Simulation summary

Task: estimate the DFT-r2SCAN result for Cl substituting for Ni at the metastable form of the coincidence interface of Si-terminated NiSi2(111) with O-terminated α-quartz SiO2(0001) (most stable site, one solute atom per 0.88 nm², matched at 7:4 surface cells, rotated by 19.1°, SiO2 strained by 2.4% and 2.4%) (remark: an idealized interface, with no sites tried inside the SiO2; the partner has distorted; the clean interface may be only metastable; a lower, rearranged form isn't counted).
Answer: shortest Cl-Si distance from the solute 2.09 Å, Bader charge of the Cl solute -0.78 e and Voronoi volume of the Cl solute 23.5 Å³

Q: What does DFT-r2SCAN give for Cl_W substitutional defect at the coincidence-site interface of tetragonal-phase WSi2(110) and Ta-terminated WC-structured TaN(0001) (most stable site, one solute atom per 0.71 nm², matched at 4:9 surface cells, rotated by 0.2°, TaN strained by 3.1% and 2.3%) (remark: an idealized interface, with no sites tried inside the TaN)?
A: The shortest Cl-Si distance from the solute is 2.39 Å, the shortest Cl-Ta distance from the solute is 2.43 Å, the shortest Cl-W distance from the solute is 3.21 Å, the Bader charge of the Cl solute is -0.90 e, the Hirshfeld magnetic moment of the Cl solute is 0.00 μB and the Voronoi volume of the Cl solute is 15.8 Å³.

Task: estimate the DFT-r2SCAN result for Cl occupying Al sites at the coincidence-lattice interface of RuAl(110) against Si-terminated SiC(111) of the 3C polytype (most stable site, one solute atom per 1.64 nm², matched at 13:20 surface cells, rotated by 16.1°, SiC strained by 0.8% and -1.3%) (remark: an idealized interface, with no sites tried inside the SiC; the host has moments that may be an artifact).
Answer: shortest Cl-Si distance from the solute 2.13 Å, shortest Cl-Ru distance from the solute 2.44 Å, Bader charge of the Cl solute -0.77 e, Hirshfeld magnetic moment of the Cl solute 0.00 μB and Voronoi volume of the Cl solute 15.1 Å³

Q: What does DFT-r2SCAN give for Cl substituting for Co at the coincidence interface of B20 CoSi(001) with Ta-terminated WC-type TaN(0001) (most stable site, one solute atom per 1.54 nm², matched at 8:21 surface cells, rotated by 0°, TaN strained by -0.5% and -1.5%) (remark: an idealized interface, with no sites tried inside the TaN; the host has moments that may be an artifact; the interface was relaxed in a higher electronic state)?
A: The shortest Cl-Si distance from the solute is 2.27 Å, the shortest Cl-Ta distance from the solute is 2.33 Å, the shortest Cl-Co distance from the solute is 2.39 Å, the shortest Cl-N distance from the solute is 2.99 Å, the Bader charge of the Cl solute is -0.99 e and the Voronoi volume of the Cl solute is 13.5 Å³.

Q: What does DFT-r2SCAN give for Cl occupying Co sites at the coincidence-lattice interface of CoAl(110) against Si-terminated SiC(111) of the 3C polytype (most stable site, one solute atom per 0.90 nm², matched at 8:11 surface cells, rotated by 12.4°, SiC strained by 3.1% and -3.3%) (remark: an idealized interface, with no sites tried inside the SiC; may not be fully relaxed; the host has moments that may be an artifact; the interface was relaxed in a higher electronic state)?
A: The shortest Cl-Si distance from the solute is 2.13 Å, the shortest Cl-Al distance from the solute is 2.23 Å, the shortest Cl-Co distance from the solute is 2.25 Å, the shortest Cl-C distance from the solute is 2.82 Å, the Bader charge of the Cl solute is -1.10 e and the Voronoi volume of the Cl solute is 14.9 Å³.

Q: What does DFT-r2SCAN give for Cl substituting for Si at the Σ11 (113)[1-10] symmetric tilt grain boundary in fluorite CoSi2 (most stable site, one solute atom per 0.94 nm²) (remark: may not be fully relaxed)?
A: The shortest Cl-Si distance from the solute is 2.21 Å, the shortest Cl-Co distance from the solute is 2.22 Å and the Voronoi volume of the Cl solute is 17.6 Å³.

Q: What does DFT-r2SCAN give for Cl substituting for Mo at the coincidence interface of tetragonal MoSi2(110) with Ti(0001) (most stable site, one solute atom per 0.71 nm², matched at 4:9 surface cells, rotated by 0.1°, Ti strained by 2.8% and 2.5%) (remark: an idealized interface, with no sites tried inside the Ti)?
A: The shortest Cl-Si distance from the solute is 2.44 Å, the shortest Cl-Ti distance from the solute is 2.50 Å, the shortest Cl-Mo distance from the solute is 2.57 Å and the Voronoi volume of the Cl solute is 16.3 Å³.

Q: What does DFT-r2SCAN give for Cl substituting for Ni at the Σ5 (310)[001] symmetric tilt grain boundary in fluorite NiSi2 (most stable site, one solute atom per 0.92 nm²)?
A: The shortest Cl-Si distance from the solute is 2.27 Å, the shortest Cl-Ni distance from the solute is 3.13 Å, the Bader charge of the Cl solute is -0.80 e and the Voronoi volume of the Cl solute is 18.0 Å³.